We ran RPBE-D3//r²SCAN+rVV10 on SiMe2(NMe2)2 adsorbed on α-cristobalite SiO2(101) with 2.4 OSiMe3 and 2.4 OH per nm² (non-dissociative adsorption, θ = 0.61 nm⁻²) (remark: not checked against measurements; one of several forms of this termination) and found that its adsorption energy (negative if bound) is -0.55 eV.